Calculated properties

Task: estimate the r2SCAN ΔSCF on r2SCAN+rVV10 geometries result for an Al atom (in AlCl2; bonded to 2 Cl, and to 2 N of the surface) of the adsorbed product of the step N-H* + AlCl3 → N-AlCl2* + HCl on NH/TiN(111) (1 ML, bulk-continuation N sites) (coverage 1.08 per nm²) (remark: its lab check passed, but had no case like this; an idealized termination; its calibration, in a metal, may not carry over; the product may have lower forms).
Answer: Al 2p3/2 core-level binding energy (CLBE, Fermi-level reference, aligned to one measured peak) 74.33 eV

Task: estimate the HSE06 ΔSCF on r2SCAN+rVV10 geometries result for an Al atom (bonded to 2 C and Cl, and to F of the surface) of intact adsorbed AlMe2Cl on F-terminated Si(100)-(2×1) (one F per dimer atom) (coverage 0.85 per nm²) (remark: its lab check passed, but had no case like this; its calibration, in a metal, may not carry over; at best metastable, as a reacted form is lower).
Answer: Al 2p3/2 binding energy (referenced to the vacuum level of the adsorbate-free surface, calibrated to one measured line) 79.51 eV

Task: estimate the r2SCAN ΔSCF on r2SCAN+rVV10 geometries result for a surface Al atom (bonded to 6 Al, and to F of the adsorbate; 0.4 Å above the adsorbate-free surface's top heavy atom) beside reacted hexafluorobutadiene (split into 2 × F (on Al) and C4F4 (on Al)) on adsorbate-free Al(111) (coverage 0.91 per nm²) (remark: its lab check passed, but had no case like this; other products may be lower).
Answer: Al 2p3/2 core-level binding energy (CLBE, Fermi-level reference, aligned to one measured peak) 72.85 eV, ΔE<sub>B</sub>(Al 2p3/2) relative to the substrate line 0.20 eV, Al 2p3/2 core-level shift excluding final-state screening, relative to the same line of the substrate -0.09 eV and Al 2p3/2 XPS shift due to final-state effects, measured from the substrate's own peak 0.29 eV

Task: estimate the HSE06 ΔSCF on r2SCAN+rVV10 geometries result for a surface Al atom (bonded to 3 F, and to Cl of the adsorbate; 0.4 Å above the adsorbate-free surface's top heavy atom) beside reacted HfCl4 (split into Cl3Hf (on F) and Cl (on Al)) on fluorinated α-Al<sub>2</sub>O<sub>3</sub>(1-102) with 8.2 terminal and 8.2 bridging F per nm² (coverage 0.82 per nm²) (remark: its lab check passed, but had no case like this; the surface is metastable, as it has a lower form; its calibration, in a metal, may not carry over; other products may be lower).
Answer: Al 2p3/2 binding energy (referenced to the vacuum level of the adsorbate-free surface, calibrated to one measured line) 84.90 eV

Task: estimate the r2SCAN ΔSCF on r2SCAN+rVV10 geometries result for a surface Al atom (bonded to F and 3 N; 1.8 Å below the adsorbate-free surface's top heavy atom; Al-F 1.66 Å, Al-N 1.87 to 1.90 Å; one of 2 alike) beside intact adsorbed AlCl3 on F-covered AlN(0001) (3 F per 4 topmost Al) (coverage 1.00 per nm²) (remark: its lab check passed, but had no case like this; the slab has an unscreened polarization field; partly dissociated, with a bond stretched by over 18%; the slab's own field lowers the top's lines by roughly 0.55 eV against the substrate's; its calibration, in a metal, may not carry over; at best metastable, as a reacted form is lower; a bond of the surface opens).
Answer: Al 2p3/2 binding energy (referenced to the vacuum level of the adsorbate-free surface, calibrated to one measured line) 79.57 eV

Task: estimate the PBEsol ΔSCF on r2SCAN+rVV10 geometries result for an Al atom (in C3H8AlO2; bonded to 2 O, and to 2 O of the surface) of the adsorbed product of the step O-AlMe(OiPr)* + H2O → O-Al(OH)(OiPr)* + CH4 (earlier: AlMe2(OiPr) monomer binds at O-H and loses Me as CH4) on hydroxylated hexagonal La2O3(0001), with 10.0 OH per nm² (coverage 0.83 per nm²) (remark: its lab check passed, but had no case like this; one of several forms of this termination; the surface is metastable, as it has a lower form; its calibration, in a metal, may not carry over; the product may have lower forms; a little less sure, as it converged slowly).
Answer: Al 2p3/2 binding energy (referenced to the vacuum level of the adsorbate-free surface, calibrated to one measured line) 77.06 eV

Q: What does r2SCAN ΔSCF on r2SCAN+rVV10 geometries give for an Al atom (in C2H6Al; bonded to 2 C, and to 2 S of the surface) of the adsorbed product of the step S-H* + AlMe3 → S-AlMe2* + CH4 on Ge(100)(2×1) with 0.5 ML SH and 0.5 ML H paired on each dimer, with SH confined to one side of the row (coverage 0.78 per nm²) (remark: its lab check passed, but had no case like this; its calibration, in a metal, may not carry over; the product may have lower forms)?
A: The Al 2p3/2 binding energy (referenced to the vacuum level of the adsorbate-free surface, calibrated to one measured line) is 77.80 eV.

Q: What does r2SCAN ΔSCF on r2SCAN+rVV10 geometries give for an Al atom (bonded to 3 H and N, and to 3 Ru of the surface) of intact adsorbed AlH3(NMe3) on 1 ML H(fcc)/Ru(0001) (coverage 0.99 per nm²) (remark: its lab check passed, but had no case like this; its calibration, in a metal, may not carry over)?
A: The Al 2p3/2 core-level binding energy (CLBE, Fermi-level reference, aligned to one measured peak) is 73.13 eV.

Q: What does r2SCAN ΔSCF on r2SCAN+rVV10 geometries give for an Al atom (bonded to 3 C, and to F of the surface) of intact adsorbed AlMe3 on β-Si<sub>3</sub>N<sub>4</sub>(0001):F,NH (6.0 and 6.0 nm⁻²) (coverage 0.67 per nm²) (remark: its lab check passed, but had no case like this; its calibration, in a metal, may not carry over; at best metastable, as a reacted form is lower)?
A: The Al 2p3/2 binding energy (referenced to the vacuum level of the adsorbate-free surface, calibrated to one measured line) is 77.92 eV.

Task: estimate the HSE06 ΔSCF on r2SCAN+rVV10 geometries result for an Al atom (bonded to 3 Cl, and to F of the surface) of intact adsorbed AlCl3 on amorphous HfO2 with 6.7 F per nm² (coverage 0.84 per nm²) (remark: its lab check passed, but had no case like this; one small patch, and a learned potential made the glass; the surface is metastable, as it has a lower form; its calibration, in a metal, may not carry over).
Answer: Al 2p3/2 binding energy (referenced to the vacuum level of the adsorbate-free surface, calibrated to one measured line) 81.79 eV

Task: estimate the r2SCAN ΔSCF on r2SCAN+rVV10 geometries result for an Al atom (in AlCl2; bonded to 2 Cl, and to Co of the surface) of reacted AlMeCl2 (split into AlCl2 (on Co) and CH3 (on Si)) on clean Si-Co-Si trilayer-terminated CoSi<sub>2</sub>(111) (coverage 0.91 per nm²) (remark: its lab check passed, but had no case like this; its calibration, in a metal, may not carry over; other products may be lower).
Answer: Al 2p3/2 core-level binding energy (CLBE, Fermi-level reference, aligned to one measured peak) 73.54 eV

Task: estimate the RPBE ΔSCF on r2SCAN+rVV10 geometries result for an Al atom (bonded to O and 2 C, and to N of the surface) of intact adsorbed AlMe2(OiPr) on adsorbate-free cubic-phase TaN(100) with structural distortion (coverage 0.65 per nm²) (remark: its lab check passed, but had no case like this; the thin slab distorts; the surface is metastable, as it has a lower form; the slab is probably too thin, so it may be 0.4 eV off; its calibration, in a metal, may not carry over).
Answer: Al 2p3/2 core-level binding energy (CLBE, Fermi-level reference, aligned to one measured peak) 74.06 eV